Calculated properties

Crystal & Symmetry & System & Theory & Remark & Result \\
\hline
rubidium hexafluororuthenate(V) & - & (11$\bar{2}$0) slab, thickness ≈ 8 Å & HSE06 & - & highest spin moment of any atom 1.897 Bohr magnetons \\
lithium manganese copper oxide Li$_{14}$MnCuO$_{9}$ & P3, No. 143 & neutral lithium vacancy (V$_\text{Li}$) (site 3 of 6), 25-atom supercell & HSE06 & - & DOS within ~0.4 eV of E$_{F}$ 0.055 states/eV per atom; spin polarisation near the Fermi level 63.63 %; net spin magnetic moment per cell 3 Bohr magnetons; highest spin moment of any atom 2.569 Bohr magnetons \\
Cd$_{2}$O$_{6}$SbY & R3, No. 146 & neutral antimony vacancy (V$_\text{Sb}$), 40-atom supercell & HSE06 & doubtful & computed largest E$_{g}$ near the Fermi energy 1.093 eV \\
half-Heusler ZrIrAs & F-43m & (110) surface, 12.9 Å film & r2SCAN & - & vacuum work function 3.9 eV \\
Y$_{8}$IrZn$_{2}$ intermetallic & C2/m, No. 12 & (110)-oriented surface, t$_{film}$ = 4.8 Å & r2SCAN & - & specific surface energy 1.0 J/m^2 \\
NbAu$_{2}$ intermetallic & I4/mmm, No. 139 & - & PBEsol & - & wavenumber of the lowest-lying optical phonon at the Brillouin zone centre (negative if imaginary) 82.99 cm⁻¹ \\
francium rubidium antimonide FrRbSb$_{3}$ & Fmmm, No. 69 & antimony-site silicon (Si$_\text{Sb}$) (site 1 of 2), sublattice concentration 1/18 & HSE06 & - & computed largest E$_{g}$ near the Fermi energy 0.324 eV; computed occupied-unoccupied gap 0.189 eV; highest spin moment of any atom 0.180 Bohr magnetons \\
YAu$_{2}$Ga$_{2}$ intermetallic & I4/mmm, No. 139 & neutral yttrium antisite on the gallium site (Y$_\text{Ga}$), 25-atom cell, μ$_{i}$ = μ$_{i}$(pure element) & PBEsol & - & E$_{f}$ 0.1 eV \\